According to dielectric-dependent PBE0, amorphous Mg0.9Ge0.1O0.67N0.29 on Si (remark: a learned potential made the glass; this method failed its lab check) has a theoretical insulator gap of 3.728 eV.
At the dielectric-dependent PBE0 level, amorphous Ba0.7Sr0.3O1 on 4H-SiC (remark: a learned potential made the glass) shows a theoretical insulator gap of 3.626 eV.